DFT results

MnPd14Ag (space group P4/mmm), neutral Pd vacancy (site 2 of 5), 32-atom cell, from the pure elements by GGA-PBEsol => defect formation energy 1.38 eV
BaAg<sub>2</sub>InSe<sub>4</sub> (space group No. 121), point defect Vac<sub>Ba</sub>[0], 32-atom supercell, elemental reference states by DFT-LDA (remark: doubtful: it includes the strain energy of another functional's geometry) => defect formation energy 6.49 eV
TiSi<sub>3</sub>TaC<sub>5</sub> (space group No. 156), point defect Vac<sub>Ti</sub>[0], 40-atom supercell, elemental reference states by DFT-LDA (remark: doubtful: it includes the strain energy of another functional's geometry) => defect formation energy 6.12 eV
LaSi<sub>2</sub>TaO<sub>8</sub> (space group No. 82), point defect Si<sub>i</sub>[0], 24-atom supercell, elemental reference states by r2SCAN meta-GGA => defect formation energy 4.00 eV
HfRhAs (space group No. 62), point defect Vac<sub>As</sub>[0], 24-atom supercell, elemental reference states by HSE06 hybrid DFT (remark: doubtful: it includes the strain energy of another functional's geometry) => defect formation energy 3.68 eV
PdAuO<sub>2</sub> (space group No. 194), point defect Vac<sub>Pd</sub>[0], 32-atom supercell, elemental reference states by MACE-MPA-0 (machine-learned potential) => defect formation energy 0.82 eV
Cs<sub>2</sub>AgCuO<sub>4</sub> (space group No. 38), point defect Vac<sub>Cs</sub>[0] (6-fold site), 32-atom supercell, elemental reference states by HSE06 hybrid DFT (remark: doubtful: it includes the strain energy of another functional's geometry) => defect formation energy 4.66 eV
Ta<sub>2</sub>Ru (space group No. 63), point defect Vac<sub>Ta</sub>[0] (next to 4 Ru and 10 Ta), Ru-rich case, periodic cell with 36 atoms by GGA-PBEsol => defect formation energy 2.25 eV
SrNiSn<sub>2</sub>Ge (space group No. 107), point defect Vac<sub>Sr</sub>[0], 25-atom supercell, elemental reference states by r2SCAN meta-GGA => defect formation energy 3.02 eV
Mg<sub>2</sub>Cd<sub>2</sub>S<sub>3</sub>Se (space group No. 8), point defect Vac<sub>Mg</sub>[0] (next to 4 S), 32-atom supercell, elemental reference states by r2SCAN meta-GGA => defect formation energy 6.26 eV
ZrTiGe<sub>4</sub>O<sub>12</sub> (space group No. 5), point defect Li<sub>i</sub>[0], 36-atom supercell, elemental reference states by GGA-PBEsol => defect formation energy -1.43 eV
MgCuAs (space group No. 156), point defect Vac<sub>As</sub>[0] (next to 6 Cu and 1 Mg), 54-atom supercell, elemental reference states by HSE06 hybrid DFT (remark: doubtful: it includes the strain energy of another functional's geometry) => defect formation energy 2.34 eV
Cu<sub>2</sub>HgSnSe<sub>3</sub>Te (space group No. 8), point defect Hg<sub>Sn</sub>[0], 32-atom supercell, elemental reference states by GGA-PBEsol => defect formation energy 0.77 eV
Cu<sub>2</sub>ZnO<sub>4</sub> (space group No. 15), point defect Zn<sub>Cu</sub>[0], 28-atom supercell, elemental reference states by PET-OMat-S (machine-learned potential) => defect formation energy -0.28 eV
Cd<sub>2</sub>SnGeAs<sub>4</sub> (space group No. 121), point defect Cd<sub>Sn</sub>[0], 32-atom supercell, elemental reference states by PET-OMat-S (machine-learned potential) => defect formation energy 0.60 eV
Sc<sub>5</sub>Ga<sub>2</sub>Si (space group No. 69), point defect Ga<sub>i</sub>[0], 32-atom supercell, elemental reference states by r2SCAN+SOC (remark: doubtful: it includes the strain energy of another functional's geometry) => defect formation energy 0.86 eV